Relaxed structures from a DFT study of Nb on In's site in InAl3P4 (P-43m)

They can include metastable forms and reference structures, such as a clean host or a free molecule. Learned potentials proposed many of the starting structures, and made any amorphous part.

A periodic cell (Al18In5NbP24, charge -2, net moment 4 μB), relaxed in HSE06:
48
Lattice="-5.5794 -5.5794 5.5794 -5.5794 5.5794 5.5794 -5.5794 0 -11.1589" pbc="T T T"
P -7.054 1.464 -7.039
Al -8.403 -2.836 -5.58
In -5.589 0.011 -5.602
Al -8.393 2.833 -5.601
P -9.712 -4.175 -4.136
P -7.046 -1.455 -4.147
P -9.706 1.468 -4.137
Al -11.152 -2.831 -2.827
Al -5.597 -2.781 -2.79
Al -13.951 -0.009 -2.776
Al -8.378 0.007 -2.808
Al -2.772 0.011 -2.776
Al -11.169 2.832 -2.822
P -9.709 -1.456 -1.469
P -4.126 -1.457 -1.469
P -12.599 1.462 -1.47
P -7.03 1.459 -1.465
P -9.695 4.124 -1.456
P -7.035 -4.124 -1.444
Al -8.365 -2.771 0.001
In -11.163 0 -0.01
In -5.566 0.005 0.001
Al -8.368 2.79 -0.003
P -9.703 -4.125 1.439
P -12.608 -1.454 1.46
P -7.016 -1.453 1.463
P -1.455 -1.41 1.452
P -9.706 1.459 1.461
P -4.133 1.468 1.464
P -7.042 4.124 1.451
Al -11.143 -2.781 2.781
Al -5.577 -2.835 2.821
Al -13.965 0.011 2.77
Al -8.355 0.006 2.799
Al -2.785 -0.008 2.77
Al -5.568 2.834 2.819
P -7.02 -4.175 4.127
P -9.691 -1.456 4.135
P -4.119 -1.462 4.119
P -7.035 1.47 4.131
Al -8.332 -2.831 5.569
In -11.148 0.006 5.591
In -5.579 -0.019 5.574
Al -8.347 2.831 5.597
Nb -5.582 5.565 5.581
P -7.035 -1.462 7.033
P -9.683 1.458 7.032
P -9.706 -1.403 9.705

A periodic cell (Al18In5NbP24, charge +2), relaxed in DD-RSH-CAM:
48
Lattice="-5.5794 -5.5794 5.5794 -5.5794 5.5794 5.5794 -5.5794 0 -11.1589" pbc="T T T"
Al -8.381 0.068 -8.35
P -7.046 1.478 -7.007
Al -8.342 -2.767 -5.636
In -5.585 -0.003 -5.553
Al -8.36 2.792 -5.516
P -9.77 -4.176 -4.189
P -7.05 -1.481 -4.123
P -9.696 1.44 -4.12
Al -11.208 -2.766 -2.766
Al -8.36 -0.016 -2.785
Al -2.809 -0.046 -2.807
Al -11.092 2.792 -2.784
Al -5.58 2.771 -2.779
P -7.043 -4.127 -1.482
P -9.686 -1.488 -1.474
P -4.146 -1.451 -1.459
P -7.041 1.445 -1.454
P -12.594 1.479 -1.482
P -9.701 4.138 -1.442
Al -8.367 -2.819 -0.003
In -11.132 -0.005 -0.027
In -5.599 -0.005 0.016
Al -8.367 2.779 -0.003
P -1.385 -1.379 1.383
P -9.694 1.445 1.448
P -7.033 4.141 1.433
P -9.691 -4.126 1.475
P -7.046 -1.486 1.466
P -12.586 -1.447 1.451
P -4.144 1.479 1.477
Al -5.529 -2.768 2.759
Al -13.926 -0.046 2.799
Al -8.374 -0.016 2.778
Al -11.158 2.771 2.771
Al -5.645 2.794 2.777
P -9.683 -1.484 4.114
P -4.106 -1.442 4.102
P -7.039 1.44 4.113
P -6.966 -4.179 4.186
In -11.146 -0.005 5.543
Al -8.376 2.789 5.511
Nb -5.582 -5.557 5.583
Al -8.393 -2.767 5.631
In -5.576 0.009 5.574
P -7.048 -1.436 7.049
P -9.69 1.476 7.005
Al -8.355 0.067 8.345
P -9.78 -1.373 9.776

A periodic cell (Al18In5NbP24, charge +1, net moment 1 μB), relaxed in DD-RSH-CAM:
48
Lattice="-5.5794 -5.5794 5.5794 -5.5794 5.5794 5.5794 -5.5794 0 -11.1589" pbc="T T T"
Al -8.36 0.036 -8.371
P -7.029 1.462 -7.024
P -9.759 4.155 -6.962
Al -8.347 -2.768 -5.617
In -5.566 0.002 -5.564
Al -8.36 2.783 -5.55
P -9.749 -4.14 -4.198
P -7.037 -1.461 -4.128
P -12.629 -1.438 -4.107
P -9.693 1.442 -4.121
Al -11.182 -2.779 -2.784
Al -8.36 -0.008 -2.787
Al -2.786 -0.022 -2.783
Al -11.122 2.792 -2.795
Al -5.578 2.783 -2.782
P -7.052 -4.121 -1.485
P -9.691 -1.474 -1.469
P -4.134 -1.457 -1.458
P -12.605 1.471 -1.477
P -7.035 1.451 -1.452
P -9.698 4.132 -1.456
Al -8.367 -2.804 -0.003
In -11.146 -0.002 -0.022
In -5.584 -0.002 0.011
Al -8.367 2.788 -0.003
P -12.599 -1.454 1.449
P -9.7 1.451 1.446
P -7.036 4.134 1.448
P -9.684 -4.122 1.478
P -7.041 -1.472 1.46
P -4.132 1.472 1.472
Al -5.556 -2.781 2.776
Al -13.949 -0.023 2.775
Al -8.375 -0.008 2.779
Al -11.159 2.784 2.773
Al -5.615 2.795 2.789
P -9.696 -1.463 4.119
P -4.107 -1.443 4.1
P -7.042 1.443 4.114
P -6.987 -4.142 4.195
Al -8.376 2.78 5.546
Nb -5.582 -5.566 5.583
Al -8.388 -2.767 5.61
In -11.166 0 5.552
In -5.577 0.004 5.574
P -9.709 1.459 7.019
P -6.983 4.152 6.963
Al -8.378 0.035 8.367

A periodic cell (Al18In5NbP24, net moment 2 μB), relaxed in DD-RSH-CAM with forces of up to 0.12 eV/Å left:
48
Lattice="-5.5794 -5.5794 5.5794 -5.5794 5.5794 5.5794 -5.5794 0 -11.1589" pbc="T T T"
P -7.04 1.464 -7.037
Al -8.373 -2.792 -5.59
In -5.577 0.002 -5.587
Al -8.378 2.8 -5.582
P -9.738 -4.154 -4.164
P -7.038 -1.459 -4.131
P -9.7 1.457 -4.126
Al -11.162 -2.793 -2.802
Al -8.369 -0.002 -2.796
Al -2.779 0.004 -2.783
Al -11.155 2.8 -2.802
P -7.043 -4.125 -1.464
P -9.701 -1.463 -1.465
P -4.117 -1.461 -1.466
P -12.61 1.464 -1.465
P -7.035 1.454 -1.461
P -9.696 4.123 -1.463
Al -8.367 -2.791 -0.002
In -11.158 -0.001 -0.007
In -5.571 -0.001 -0.003
Al -8.367 2.791 -0.003
P -1.419 -1.417 1.416
P -9.695 -4.125 1.457
P -12.614 -1.458 1.457
P -7.032 -1.459 1.456
P -9.698 1.455 1.456
P -4.125 1.465 1.461
P -7.039 4.125 1.455
Al -11.155 -2.791 2.787
Al -5.575 -2.793 2.795
Al -13.956 0.003 2.776
Al -8.366 -0.003 2.79
Al -2.782 0.005 2.781
Al -11.161 2.788 2.785
Al -5.581 2.802 2.796
P -9.697 -1.462 4.125
P -4.116 -1.45 4.114
P -7.037 1.459 4.119
P -6.998 -4.155 4.16
Nb -5.579 -5.571 5.579
Al -8.361 -2.793 5.583
In -11.158 0.001 5.577
In -5.578 0.001 5.574
Al -8.359 2.798 5.578
P -7.041 -1.448 7.039
P -9.698 1.463 7.032
Al -8.374 0.007 8.372
P -9.74 -1.415 9.739

A periodic cell (Al18In5NbP24, charge -1, net moment 3 μB), relaxed in DD-RSH-CAM:
48
Lattice="-5.5794 -5.5794 5.5794 -5.5794 5.5794 5.5794 -5.5794 0 -11.1589" pbc="T T T"
P -9.697 -1.446 -7.039
P -7.035 1.46 -7.043
Al -8.398 -2.819 -5.586
In -5.575 0.005 -5.59
Al -8.375 2.804 -5.601
P -9.735 -4.173 -4.178
P -7.048 -1.454 -4.144
P -9.699 1.47 -4.128
Al -11.157 -2.824 -2.838
Al -5.591 -2.774 -2.797
Al -13.954 0.009 -2.779
Al -8.372 0.004 -2.8
Al -2.778 0.022 -2.773
Al -11.17 2.804 -2.804
P -7.042 -4.113 -1.459
P -9.711 -1.465 -1.479
P -4.12 -1.46 -1.464
P -15.279 -1.411 -1.45
P -12.606 1.46 -1.46
P -7.032 1.464 -1.466
P -9.693 4.126 -1.47
Al -8.365 -2.765 -0.003
In -11.152 -0.001 -0.008
In -5.576 0 0
Al -8.367 2.799 -0.004
P -9.693 -4.112 1.451
P -12.614 -1.457 1.454
P -7.018 -1.463 1.47
P -1.467 -1.423 1.453
P -9.7 1.465 1.46
P -4.13 1.466 1.457
P -7.043 4.128 1.462
Al -11.146 -2.774 2.787
Al -5.575 -2.825 2.831
Al -13.956 0.021 2.766
Al -8.361 0.003 2.791
Al -2.784 0.011 2.775
Al -5.567 2.81 2.804
P -9.684 -1.459 4.133
P -7.041 1.471 4.123
P -6.997 -4.172 4.169
Al -8.335 -2.817 5.579
In -11.158 0 5.578
In -5.578 -0.001 5.574
Al -8.367 2.8 5.595
Nb -5.587 5.525 5.586
P -7.037 -1.443 7.034
P -9.704 1.454 7.036

A periodic cell (Al18In5NbP24, charge -2, net moment 4 μB), relaxed in DD-RSH-CAM:
48
Lattice="-5.5794 -5.5794 5.5794 -5.5794 5.5794 5.5794 -5.5794 0 -11.1589" pbc="T T T"
P -7.057 1.467 -7.041
Al -8.403 -2.836 -5.581
In -5.589 0.011 -5.6
Al -8.393 2.834 -5.601
P -9.716 -4.177 -4.141
P -7.05 -1.458 -4.144
P -9.704 1.47 -4.136
Al -11.153 -2.831 -2.827
Al -5.597 -2.781 -2.79
Al -13.953 -0.01 -2.774
Al -8.378 0.008 -2.808
Al -2.77 0.011 -2.774
Al -11.168 2.832 -2.822
P -9.706 -1.46 -1.473
P -4.124 -1.459 -1.47
P -12.602 1.465 -1.473
P -7.031 1.461 -1.466
P -9.693 4.123 -1.459
P -7.039 -4.123 -1.447
Al -8.365 -2.771 0.001
In -11.162 0 -0.012
In -5.566 0.004 0.003
Al -8.369 2.79 -0.002
P -9.7 -4.123 1.443
P -1.452 -1.408 1.448
P -12.61 -1.455 1.461
P -7.018 -1.456 1.467
P -9.705 1.461 1.462
P -4.131 1.472 1.468
P -7.044 4.124 1.453
Al -11.144 -2.782 2.781
Al -5.576 -2.835 2.822
Al -13.967 0.01 2.768
Al -8.355 0.007 2.799
Al -2.783 -0.008 2.768
Al -5.569 2.834 2.819
P -7.015 -4.177 4.132
P -9.687 -1.46 4.132
P -4.114 -1.465 4.115
P -7.036 1.472 4.131
Al -8.331 -2.831 5.57
In -11.147 0.006 5.589
In -5.578 -0.021 5.573
Al -8.347 2.831 5.597
Nb -5.583 5.565 5.582
P -7.038 -1.463 7.036
P -9.681 1.46 7.034
P -9.71 -1.4 9.71
